Calculated properties

N$_{3}$TaZn$_{2}$ [Pmc2$_{1}$] / r2SCAN+rVV10 / E$_{f}$ -0.60 eV/atom
ScMg2Ag [F-43m] / r2SCAN / E$_{f}$ -0.14 eV/atom
K3In2Te4 [P1] / r2SCANh / E$_{f}$ -0.95 eV/atom
half-Heusler RhSbTi, nonmagnetic calculation / r2SCAN+rVV10 / E$_{f}$ -0.94 eV/atom
C$_{8}$N$_{4}$PZr$_{12}$ [P3m1], nonmagnetic calculation / r2SCAN / E$_{f}$ -1.13 eV/atom
ZrTiMo [P4/nmm] / r2SCAN / E$_{f}$ 0.01 eV/atom
Cs2MgSiO4 [Cmc21] / r2SCAN+U / E$_{f}$ -2.69 eV/atom
C$_{3}$Ti$_{2}$V [Pnma] / r2SCAN / E$_{f}$ -0.83 eV/atom